Simulation summary

Calculations on Si: the Si(001) surface with 1 Cl, 2 F and 1 H added, structure c1ff77 with PBEsol yield a relative energy (starting structure = 0) of -1.79 eV.